Computed values

HSE06 hybrid DFT predicts that tetragonal Sr$_{2}$ZrO$_{2}$S$_{2}$ [I4/mmm, #139] has a computed minimum direct energy gap of 3.50 eV and a bandgap calculated with spin–orbit coupling (SOC) of 3.45 eV.
HSE06 hybrid DFT predicts that monoclinic GaHCl$_{2}$ [C2/c, #15] has a computed minimum direct energy gap of 6.27 eV and a bandgap calculated with spin–orbit coupling (SOC) of 6.19 eV.
HSE06 hybrid DFT gives Ca3P2 [C2/m] a computed minimum direct energy gap of 2.56 eV and a bandgap calculated with spin–orbit coupling (SOC) of 2.42 eV.
HSE06 hybrid DFT gives monoclinic K$_{2}$AuH$_{3}$ [C2/c, #15] a computed minimum direct energy gap of 1.84 eV, a bandgap calculated with spin–orbit coupling (SOC) of 1.78 eV and a computed SOC-corrected minimum direct gap of 1.80 eV.